{"compound": "theta-Al2O3", "system": "vacancy–vacancy complex (Vac_Al–Vac_O), charge +1, spin 1, on the Al site with 4 O at a mean 1.77 Å and the O site with 3 Al at a mean 1.83 Å, about C1 symmetry, nucleus: Al with 6 O at 1.82 to 1.95 Å, part of the defect, 3.57 Å from the atom with the most spin", "method": "r²SCAN on HSE06 geometries", "quadrupole coupling eQVzz/h of ²⁷Al [MHz]": 5.77, "net spin on the atom (in its Voronoi cell) [electrons]": -0.008}
{"compound": "wurtzite AlN", "space_group": "P63mc", "system": "N vacancy defect (Vac_N), charge 0, spin 1/2, about Cs symmetry, nucleus: Al with 3 N at 1.89 to 1.93 Å, 3.12 Å from the atom with the most spin, mean of 3 alike", "method": "r²SCAN on HSE06 geometries", "quadrupole coupling eQVzz/h of ²⁷Al [MHz]": 6.77, "net spin on the atom (in its Voronoi cell) [electrons]": 0.153}